Simulation summary

Calculations on IrTe7Se32 (P1) with r²SCAN+rVV10 (remark: the magnetic order is undecided) yield a maximum local magnetic moment of 0.19 μ_B, a volume magnetization μ_0M of 0.01 T and an energy of the lowest non-ferromagnetic order relative to the ferromagnetic state of -2 meV per magnetic atom.
With HSE06 hybrid DFT, we obtain for TiAl7La24O48 (Cm) (remark: the magnetic order is undecided) a maximum local magnetic moment of 0.60 μ_B and a volume magnetization μ_0M of 0.01 T.
Calculations on Zn8Al15CrO32 (R-3m) with r²SCANh (remark: the magnetic order is undecided) yield a maximum local magnetic moment of 2.45 μ_B and a volume magnetization μ_0M of 0.07 T.
Calculations on Sn2Mn3Cu3Li4O16 (Cm) with r²SCAN+U yield a maximum local magnetic moment of 2.63 μ_B, a volume magnetization μ_0M of 0.25 T and an energy of the lowest non-ferromagnetic order relative to the ferromagnetic state of -24 meV per magnetic atom.